Simulation summary

We ran DFT-r2SCAN on substitutional silicon on the yttrium site (Si_Y) in C-type Y2O3 (on the Y site with 6 O neighbours at a mean 2.28 Å, net spin 1 μB at charge 0 and 0 μB at charge -1, in a metastable form at charge 0) (remark: it has rearranged away from the named sites; one charge is never the lowest (negative U); such barriers missed their lab check, and real ones can be far lower) and found that its Eb,n (classical, CC diagram, q = 0 before capture) is 0.01 eV and its electron capture barrier from Marcus theory (initial charge state 0) is 0.01 eV.
We ran DFT-r2SCAN on a (210)-oriented ZrN surface (space group No. 225) (15.4 Å slab, with a stepped cut in a cell of 4.59 × 10.25 Å, for the Zr atom 0.13 Å below the outermost atom) (remark: r2SCAN probably overstates the clean faces' magnetism) and found that its q_Bader is 1.95 e, its nearest Zr–N separation is 2.091 Å and its local magnetic moment is 0.00 Bohr magnetons.
We ran harmonic transition-state theory on optB88-vdW//rev-vdW-DF2 on the reaction Al(CH3)(Cp)* → Al(CH3)* + (Cp)* on Al-terminated Ni2Al3(10-11) (remark: the same calculation in rev-vdW-DF2 missed its lab check on barriers) and found that its log₁₀ of the forward rate constant kf (s⁻¹) at 200 °C is 11.5, its log₁₀ of the forward rate constant kf (s⁻¹) at 300 °C is 11.8, its log₁₀ of the forward rate constant kf (s⁻¹) at 400 °C is 12.1 and its log10 kb (s⁻¹ per site, unit coverages) at 300 °C is 2.7.
When the gas-phase abstraction Sc(Me-amd)Cp2 + OH → Sc(CH3NC(CH2)NCH3)Cp2 + H2O (Me-amd: N,N'-dimethylacetamidinate) is calculated with ωB97M-V//ωB97X-D3(BJ) (remark: this method missed its lab check on activation energies), the enthalpy barrier at 298 K with respect to the free reactants on the doublet potential energy surface is -1.6 kJ/mol.